Calculated properties

- Co2Pd3Ni [P3m1], (11-20) face, 6.6 Å slab: DFT (r2SCAN) electronic DOS in a window of about ±0.2 eV centered on the Fermi energy 0.938 states/eV per atom, spin polarization near EF -61.17 %, largest atomic spin magnetic moment 2.203 μB
- Ti3Cu2O [P4132], (001) surface, 8.3 Å film: r2SCAN+rVV10 electronic DOS in a window of about ±0.2 eV centered on the Fermi energy 0.936 states/eV per atom
- Sc2Cu2Zn3 [C2/m], (100) face, 8.3 Å slab: DFT (LDA) electronic DOS in a window of about ±0.2 eV centered on the Fermi energy 0.766 states/eV per atom
- YPd2ZnGa2 [P-3m1]: rev-vdW-DF2 electronic DOS in a window of about ±0.2 eV centered on the Fermi energy 0.437 states/eV per atom